Calculations on an In atom (bonded to 5 O and 1 H; to 6 O without the defect; 2.19 Å from the defect) at an O vacancy holding two H (charge 0; as two H on metals; the missing O was bonded to 1 In and 2 Ga; nearest metals Ga at 1.6 Å, In at 2.2 Å, Ga at 2.5 Å, Zn at 2.9 Å and Ga at 3.6 Å) in low-density a-InGaZnO<sub>4</sub> (ρ = 5.53 g/cm³) with LAK on r²SCAN geometries (remark: such values missed their lab check, which had only other elements; a learned potential made the glass) yield a nuclear quadrupole interaction constant C_Q(¹¹⁵In) of 289 MHz.